Computed values

* Sr$_3$Ga$_2$O$_6$ (C2/m): r2SCAN density 5.36 g/cm³, energy above competing phases 86 meV/atom, cohesive energy 5.11 eV/atom
* Fe$_4$AlGe (P3m1), (11-20) face: r2SCAN work function 4.64 eV
* MgTe (F-43m), interstitial F atom ($\mathrm{F_{i}}$): the study of a defect in DD-RSH-CAM (with r2SCAN+rVV10's lattice and size correction) defect's donor level by DD-RSH-CAM, below the conduction-band bottom 3.03 eV, defect's acceptor level by DD-RSH-CAM, above the valence-band top 1.00 eV, defect's deepest level by DD-RSH-CAM, from the nearer band edge 1.00 eV
* VWO$_4$ (Pbcn): r2SCAN formation energy -2.40 eV per atom